α-SiO2(0001) (quartz) with 9.7 geminal Si–OH groups per nm², C atom (bonded to 3 H and Al; one of 3 alike) of intact adsorbed AlMe3, at a coverage of 0.70/nm² by HSE06 ΔSCF on r2SCAN+rVV10 geometries (remark: its lab check passed, but had no case like this) => C 1s binding energy (referenced to the vacuum level of the adsorbate-free surface, calibrated to one measured line) 288.32 eV